ZnO (P63mc), slip by 1/3[1-100] on (0001), in the glide set; PBEsol on r2SCAN geometries (remark: not checked against measurements); γ<sub>usf</sub> with in-plane atomic positions held fixed and relaxation along the plane normal: 953 mJ/m²; generalized stacking fault energy (GSFE) at the end of the slip path, relaxed only normal to the fault plane: 54.6 mJ/m²
Zn (P63/mmc), slip by 1/3[1-100] on (0001); PBEsol on r2SCAN geometries (remark: not checked against measurements); γ<sub>usf</sub> with in-plane atomic positions held fixed and relaxation along the plane normal: 152 mJ/m²; generalized stacking fault energy (GSFE) at the end of the slip path, relaxed only normal to the fault plane: 127 mJ/m²
zinc selenide (ZnSe) (F-43m, No. 216), slip by 1/2[1-10] on the (111) plane, shuffle-set slip, 10×10²⁰ valence-band holes per cubic centimeter; LDA on r2SCAN geometries (remark: not checked against measurements); unstable stacking fault energy γ<sub>usf</sub> with in-plane relaxation also allowed: 744 mJ/m²
zinc sulfide (ZnS) (F-43m, No. 216), slip by 1/6[11-2] on the (111) plane, glide-set plane, n-type with a carrier density of 2×10²⁰ cm^-3; HSE06 on r2SCAN geometries (remark: not checked against measurements); γ<sub>usf</sub> with in-plane atomic positions held fixed and relaxation along the plane normal: 765 mJ/m²; generalized stacking fault energy (GSFE) at the end of the slip path, relaxed only normal to the fault plane: 7.2 mJ/m²
gallium arsenide (GaAs) (F-43m, No. 216), slip by 1/6[11-2] on the (111) plane, glide set, ε<sub>∥</sub> = +2% (biaxial, in the slip plane, tension positive); LDA on r2SCAN geometries (remark: not checked against measurements); γ<sub>usf</sub> with in-plane atomic positions held fixed and relaxation along the plane normal: 1250 mJ/m²; generalized stacking fault energy (GSFE) at the end of the slip path, relaxed only normal to the fault plane: 64.0 mJ/m²
Ru (P63/mmc), slip by 1/3[-12-10] on (10-10), under 2% tensile biaxial strain in the plane; PBEsol on r2SCAN geometries (remark: not checked against measurements); γ<sub>usf</sub> with in-plane atomic positions held fixed and relaxation along the plane normal: 1365 mJ/m²
Ge (Fd-3m), slip by 1/2[1-10] on (111), in the shuffle set, with 2×10²⁰ free holes per cm³; r²SCAN (remark: not checked against measurements); unstable stacking fault energy γ<sub>usf</sub> with in-plane relaxation also allowed: 1441 mJ/m²; normalized displacement at the GSFE curve maximum, with sideways relaxation also allowed: 0.5
palladium monogermanide (PdGe) (Pnma, No. 62), [010](101) slip, slip between adjacent atomic layers 1.60 Å apart, cell setting with b < a < c; PBEsol on r2SCAN geometries (remark: not checked against measurements); γ<sub>usf</sub> with in-plane atomic positions held fixed and relaxation along the plane normal: 992 mJ/m²
Ta (Im-3m), slip by 1/2[1-11] on (110); RPBE on r2SCAN geometries (remark: not checked against measurements); γ<sub>usf</sub> with in-plane atomic positions held fixed and relaxation along the plane normal: 695 mJ/m²
aluminum arsenide (AlAs) (F-43m, No. 216), slip by 1/2[1-10] on the (111) plane, shuffle plane, 3% tension along the slip-plane normal, work done against that constant stress included; r²SCAN (remark: not checked against measurements); γ<sub>usf</sub> with in-plane atomic positions held fixed and relaxation along the plane normal: 1252 mJ/m²; fractional slip displacement at the energy maximum, relaxed only along the plane normal: 0.5; theoretical shear strength from the maximum slope of the γ-surface slip path, with relaxation only perpendicular to the slip plane: 10.34 GPa
indium nitride (InN) (P6<sub>3</sub>mc, No. 186), [0001](10-10) slip, cut between adjacent atomic planes with a spacing of 2.05 Å; PBEsol on r2SCAN geometries (remark: not checked against measurements; a relaxation didn't converge; the crystal came apart on this path, so it's no barrier to slip); γ<sub>usf</sub> with in-plane atomic positions held fixed and relaxation along the plane normal: 3094 mJ/m²
Re (P63/mmc), slip by 1/3[2-1-10] on (0001); PBEsol on r2SCAN geometries (remark: not checked against measurements); unstable stacking fault energy γ<sub>usf</sub> with in-plane relaxation also allowed: 732 mJ/m²
ScN (Fm-3m), slip by 1/2[1-10] on (110); r²SCAN (remark: not checked against measurements); γ<sub>usf</sub> with in-plane atomic positions held fixed and relaxation along the plane normal: 1559 mJ/m²; fractional slip displacement at the energy maximum, relaxed only along the plane normal: 0.5; theoretical shear strength from the maximum slope of the γ-surface slip path, with relaxation only perpendicular to the slip plane: 16.22 GPa
nickel monoaluminide (NiAl) (Pm-3m, No. 221), slip by 1/2[1-11] on the (110) plane, 3% tensile strain normal to the plane, including the work done against the constant normal stress; PBEsol on r2SCAN geometries (remark: not checked against measurements; the energy rises all the way to the end); unstable stacking fault energy γ<sub>usf</sub> with in-plane relaxation also allowed: 656 mJ/m²
molybdenum (Mo) (Im-3m, No. 229), slip by 1/2[1-11] on the (110) plane, normal strain of −3% across the plane (negative = compressive), σ<sub>⊥</sub> held at the resulting value and its work included; PBEsol on r2SCAN geometries (remark: not checked against measurements); γ<sub>usf</sub> with in-plane atomic positions held fixed and relaxation along the plane normal: 1709 mJ/m²
tantalum carbide (TaC) (Fm-3m, No. 225), slip by 1/2[1-10] on the (111) plane; RPBE on r2SCAN geometries (remark: not checked against measurements); γ<sub>usf</sub> with in-plane atomic positions held fixed and relaxation along the plane normal: 2446 mJ/m²
beryllium selenide (BeSe) (F-43m, No. 216), slip by 1/6[11-2] on the (111) plane, glide-set plane neighbouring an intrinsic fault, as for twin growth; HSE06 on r2SCAN geometries (remark: not checked against measurements); unstable SFE with respect to the perfect crystal, out-of-plane relaxation only: 1036 mJ/m²; generalised planar fault energy at full slip, measured from the fault-free crystal, with relaxation restricted to the normal direction: 32.9 mJ/m²
iridium (Ir) (Fm-3m, No. 225), slip by 1/6[11-2] on the (111) plane, normal strain of −3% across the plane (negative = compressive), σ<sub>⊥</sub> held at the resulting value and its work included; PBEsol on r2SCAN geometries (remark: not checked against measurements); γ<sub>usf</sub> with in-plane atomic positions held fixed and relaxation along the plane normal: 893 mJ/m²; generalized stacking fault energy (GSFE) at the end of the slip path, relaxed only normal to the fault plane: 388 mJ/m²
platinum dialuminide (PtAl<sub>2</sub>) (Fm-3m, No. 225), [100](001) slip, cut between adjacent atomic planes with a spacing of 1.48 Å; r²SCAN (remark: not checked against measurements); γ<sub>usf</sub> with in-plane atomic positions held fixed and relaxation along the plane normal: 1301 mJ/m²; fractional slip displacement at the energy maximum, relaxed only along the plane normal: 0.29; theoretical shear strength from the maximum slope of the γ-surface slip path, with relaxation only perpendicular to the slip plane: 13.23 GPa
niobium carbide (NbC) (Fm-3m, No. 225), slip by 1/2[1-10] on the (110) plane; RPBE on r2SCAN geometries (remark: not checked against measurements); γ<sub>usf</sub> with in-plane atomic positions held fixed and relaxation along the plane normal: 1377 mJ/m²
titanium trialuminide (TiAl<sub>3</sub>) (I4/mmm, No. 139), [100](010) slip, cut between adjacent atomic planes with a spacing of 1.91 Å; r²SCAN (remark: not checked against measurements; this method probably overstates the magnetism); γ<sub>usf</sub> with in-plane atomic positions held fixed and relaxation along the plane normal: 2317 mJ/m²; fractional slip displacement at the energy maximum, relaxed only along the plane normal: 0.5; theoretical shear strength from the maximum slope of the γ-surface slip path, with relaxation only perpendicular to the slip plane: 22.40 GPa
titanium monosilicide (TiSi) (Pnma, No. 62), [010](101) slip, cut between planes with d = 1.02 Å, axes chosen so that a > c > b; LDA on r2SCAN geometries (remark: not checked against measurements); γ<sub>usf</sub> with in-plane atomic positions held fixed and relaxation along the plane normal: 3110 mJ/m²
IrAl (Pm-3m), slip by [001] on (110), under 3% tensile strain along the plane's normal, counting the work against that constant stress; r²SCAN (remark: not checked against measurements); unstable stacking fault energy γ<sub>usf</sub> with in-plane relaxation also allowed: 551 mJ/m²; normalized displacement at the GSFE curve maximum, with sideways relaxation also allowed: 0.74
hafnium nitride (HfN) (Fm-3m, No. 225), slip by 1/2[1-10] on the (110) plane, normal strain of −3% across the plane (negative = compressive), σ<sub>⊥</sub> held at the resulting value and its work included; PBEsol on r2SCAN geometries (remark: not checked against measurements); γ<sub>usf</sub> with in-plane atomic positions held fixed and relaxation along the plane normal: 2132 mJ/m²
silicon (Si) (Fd-3m, No. 227), slip by 1/2[1-10] on the (111) plane, shuffle set, ε<sub>xx</sub> = ε<sub>yy</sub> = −2% with x and y in the slip plane; LDA on r2SCAN geometries (remark: not checked against measurements); unstable stacking fault energy γ<sub>usf</sub> with in-plane relaxation also allowed: 1303 mJ/m²
silicon carbide (SiC) (P6<sub>3</sub>mc, No. 186), slip by 1/3[1-100] on the (0001) plane, 6H glide set, stretched 3% along the plane normal, with the work term of the constant normal stress included; PBEsol on r2SCAN geometries (remark: not checked against measurements); γ<sub>usf</sub> with in-plane atomic positions held fixed and relaxation along the plane normal: 2760 mJ/m²; generalized stacking fault energy (GSFE) at the end of the slip path, relaxed only normal to the fault plane: 2.8 mJ/m²
InAs (F-43m), slip by 1/2[1-10] on (111), in the shuffle set, with 10×10²⁰ free electrons per cm³; LDA on r2SCAN geometries (remark: not checked against measurements); γ<sub>usf</sub> with in-plane atomic positions held fixed and relaxation along the plane normal: 604 mJ/m²
ZrB2 (P6/mmm), slip by 1/3[11-20] on (0001), between atomic planes 1.78 Å apart; LDA on r2SCAN geometries (remark: not checked against measurements); γ<sub>usf</sub> with in-plane atomic positions held fixed and relaxation along the plane normal: 3666 mJ/m²
niobium (Nb) (Im-3m, No. 229), slip by 1/2[1-11] on the (110) plane, in-plane biaxial strain of −2% (negative = compressive); r²SCAN (remark: not checked against measurements); γ<sub>usf</sub> with in-plane atomic positions held fixed and relaxation along the plane normal: 641 mJ/m²; fractional slip displacement at the energy maximum, relaxed only along the plane normal: 0.5; theoretical shear strength from the maximum slope of the γ-surface slip path, with relaxation only perpendicular to the slip plane: 7.76 GPa
BN (F-43m), slip by 1/6[11-2] on (111), in the glide set, under 3% compressive strain along the plane's normal, counting the work against that constant stress; PBEsol on r2SCAN geometries (remark: not checked against measurements); γ<sub>usf</sub> with in-plane atomic positions held fixed and relaxation along the plane normal: 3872 mJ/m²; generalized stacking fault energy (GSFE) at the end of the slip path, relaxed only normal to the fault plane: 311 mJ/m²
CdS (P63mc), slip by 1/3[-12-10] on (10-10), between atomic planes 1.20 Å apart, between its closer planes; PBEsol on r2SCAN geometries (remark: not checked against measurements); unstable stacking fault energy γ<sub>usf</sub> with in-plane relaxation also allowed: 921 mJ/m²
AlP (F-43m), slip by 1/2[1-10] on (110); HSE06 on r2SCAN geometries (remark: not checked against measurements); γ<sub>usf</sub> with in-plane atomic positions held fixed and relaxation along the plane normal: 1774 mJ/m²